First-principles data

Substitutional Au on the Ga site (AuGa) in zinc-blende GaAs (charge +1, spin 3/2, about C3v symmetry, nucleus: Ga with 4 As at 2.45 to 2.47 Å, 4.04 Å from the atom with the most spin, mean of 3 alike) was studied in HSE06 hybrid DFT (remark: the ground state is unsure), where its net spin within the atom's Voronoi cell equals 0.019 electrons, its integrated s spin density inside the atomic PAW sphere equals -0.002 electrons, its p-projected spin magnetization within the atom's PAW sphere equals 0.009 electrons and its d-orbital spin population in the atom's PAW sphere equals 0.009 electrons.
Interstitial vanadium (V, which isn't a vacancy) in diamond-cubic Ge (space group Fd-3m) (at the measured lattice, charge +2, spin 3/2, about Td symmetry, nucleus: Ge with 4 Ge at 2.44 Å, 5.02 Å from the atom with the most spin, mean of 4 alike) was studied in DD-PBE0 on HSE06 geometries, where its net spin within the atom's Voronoi cell equals 0.014 electrons.
The W–vacancy complex (WHf–VZr) in HfZrO4 (space group Pc) (polar orthorhombic phase, Hf and Zr in alternate (001) planes, charge -3, spin 1/2, about C1 symmetry, nucleus: Hf with 7 O at 1.98 to 2.36 Å, 3.74 Å from the atom with the most spin) was studied in PBEsol on HSE06 geometries, where its net spin within the atom's Voronoi cell equals 0.004 electrons.
Substitutional Os on the Si site (OsSi) in low quartz (SiO2) (charge -1, spin 3/2, about C2 symmetry, nucleus: Si with 4 O at 1.60 to 1.62 Å, 3.03 Å from the atom with the most spin, mean of 2 alike) was studied in DD-PBE0 on HSE06 geometries, where its net spin within the atom's Voronoi cell equals 0.005 electrons.
Within PBEsol on HSE06 geometries, the Al–Ga complex (AlSn–GaSn) in tetragonal rutile SnO2 (charge -1, spin 1/2, about Cs symmetry, nucleus: Sn with 6 O at 2.04 to 2.11 Å, 3.6 Å from the atom with the most spin) is found to have a net spin within the atom's Voronoi cell of -0.001 electrons.
N on O's site next to Sc on Hf's site in HfO2 (space group Pca21) (charge +1, spin 1/2, on the O site with 3 Hf at a mean 2.10 Å, about C1 symmetry, nucleus: Hf with 6 O at 2.04 to 2.21 Å and 1 N at 2.19 Å, 2.19 Å from the atom with the most spin) was studied in HSE06 hybrid DFT (remark: the electron may be partly the host's own), where its net spin within the atom's Voronoi cell equals -0.008 electrons, its p-projected spin magnetization within the atom's PAW sphere equals -0.001 electrons and its d-orbital spin population in the atom's PAW sphere equals -0.009 electrons.
Within r2SCAN on HSE06 geometries, the F–Sc complex (FC–ScSi) in 4H-SiC (4H polytype, charge -1, spin 1/2, on the hexagonal site of Si and the quasi-cubic site of C, about Cs symmetry, nucleus: Sc with 1 F at 2.02 Å and 3 C at 2.13 to 2.17 Å, part of the defect and with the most spin) is found to have a net spin within the atom's Voronoi cell of 0.208 electrons.
The F–Si complex (FO–SiLa) in hexagonal La2O3 (space group P-3m1) (charge +1, spin 1/2, on the O site with 6 La at a mean 2.73 Å, about C1 symmetry, nucleus: Si with 4 O at 1.65 to 1.68 Å, part of the defect, 3.97 Å from the atom with the most spin) was studied in DD-PBE0 on HSE06 geometries (remark: this charge is never the stable one; the cell is far too small for this state), where its net spin within the atom's Voronoi cell equals 0.004 electrons.
Within r2SCAN on HSE06 geometries, the Mg–H complex (Mg_C–H_i) in C (space group Fd-3m) (charge 0, spin 1/2, about Cs symmetry, nucleus: C with 4 C at 1.50 to 1.60 Å and 1 Mg at 2.01 Å, 1.53 Å from the atom with the most spin, mean of 2 alike) is found to have a net spin within the atom's Voronoi cell of 0.001 electrons.
Within r2SCAN on HSE06 geometries, the Sn–vacancy complex (SnGe–VSi) in zinc-blende SiGe (an ordered alloy, charge -1, spin 1/2, about Cs symmetry, nucleus: Si with 4 Ge at 2.40 to 2.46 Å, 4.54 Å from the atom with the most spin) (remark: sensitive to the k-mesh) is found to have a net spin within the atom's Voronoi cell of -0.008 electrons.
Nb on Zr's site next to interstitial F in monoclinic ZrO2 (space group P21/c) (charge -2, spin 1, about C1 symmetry, nucleus: F with 3 Zr at 2.20 to 2.40 Å and 5 O at 2.30 to 2.53 Å, part of the defect, 3.28 Å from the atom with the most spin) was studied in r2SCAN on HSE06 geometries, where its net spin within the atom's Voronoi cell equals 0.007 electrons.
Within r2SCAN on HSE06 geometries, substitutional Fe on the Hf site (FeHf) in zircon-type HfSiO4 (charge -1, spin 5/2, about D2d symmetry, nucleus: O with 1 Si at 1.62 Å, 1 Fe at 2.07 Å and 1 Hf at 2.23 Å, 2.07 Å from the atom with the most spin, mean of 4 alike) is found to have a net spin within the atom's Voronoi cell of 0.089 electrons.
Substitutional Zr on the Y site (ZrY) in cubic Y2O3 (charge 0, spin 1/2, on the Y site with 6 O at a mean 2.28 Å, about C3 symmetry, nucleus: Y with 6 O at 2.25 to 2.32 Å, 3.5 Å from the atom with the most spin, mean of 3 alike) was studied in DD-PBE0 on HSE06 geometries, where its net spin within the atom's Voronoi cell equals 0.001 electrons.
Substitutional P on the Si site (PSi) in zircon-type ZrSiO4 (charge -2, spin 1/2, about C1 symmetry, nucleus: Si with 4 O at 1.66 to 1.74 Å and 1 P at 2.45 Å, 2.45 Å from the atom with the most spin) was studied in PBEsol on HSE06 geometries (remark: this charge is never the stable one), where its net spin within the atom's Voronoi cell equals 0.034 electrons.
Within DD-PBE0 on HSE06 geometries, the Fe–Li complex (FeGa–LiGa) in monoclinic Ga2O3 (charge 0, spin 5/2, on the Ga site with 4 O at a mean 1.84 Å and the Ga site with 6 O at a mean 2.00 Å, about C1 symmetry, nucleus: Fe with 6 O at 1.73 to 2.11 Å, part of the defect and with the most spin) is found to have a net spin within the atom's Voronoi cell of 3.575 electrons.
The Hf–N complex (HfAl–NO) in α-Al2O3 (space group R-3c) (charge -1, spin 1/2, about C1 symmetry, nucleus: O with 3 Al at 1.79 to 1.99 Å and 1 Hf at 2.08 Å, 2.08 Å from the atom with the most spin) was studied in r2SCAN on HSE06 geometries, where its net spin within the atom's Voronoi cell equals 0.072 electrons.
Within HSE06 hybrid DFT, Si on B's site next to a vacancy of B in h-BN (space group P63/mmc) (at the measured lattice, charge -1, spin 1/2, about C1 symmetry, nucleus: Si with 4 N at 1.64 to 1.92 Å, part of the defect, 4.01 Å from the atom with the most spin) is found to have a net spin within the atom's Voronoi cell of 0.002 electrons, a p-projected spin magnetization within the atom's PAW sphere of 0.001 electrons and a d-orbital spin population in the atom's PAW sphere of 0.001 electrons.
Substitutional Co on the Ti site (CoTi) in antiferrodistortive SrTiO3 (charge -1, spin 2, about C1 symmetry, nucleus: Ti with 6 O at 1.88 to 2.05 Å, 3.89 Å from the atom with the most spin) was studied in HSE06 hybrid DFT (remark: the ground state is unsure; some of the distortion may be the host's own), where its net spin within the atom's Voronoi cell equals 0.011 electrons, its integrated s spin density inside the atomic PAW sphere equals 0.001 electrons, its p-projected spin magnetization within the atom's PAW sphere equals 0.004 electrons and its d-orbital spin population in the atom's PAW sphere equals 0.007 electrons.
The Te–Te complex (TeSi–TeSi) in diamond cubic Si (charge +1, spin 1/2, about C3v symmetry, nucleus: Si with 4 Si at 2.36 Å, 4.48 Å from the atom with the most spin, mean of 3 alike) was studied in DD-PBE0 on HSE06 geometries (remark: probably depends on the cell's size), where its net spin within the atom's Voronoi cell equals 0.002 electrons.